| compound | space group | functional | calculated minimum direct band gap [eV] |
|---|---|---|---|
| TaAuSbS5 | C2/m, monoclinic | r2SCAN+rVV10 | 0.52 |